Calculated properties

Within TM, Si₅C₃ in Amm2 (4 GPa) is found to have a calculated band gap Eg of 0.00 eV.
Within HISS, Al₃Mo₂ in C2/m is found to have a calculated band gap Eg of 0.00 eV.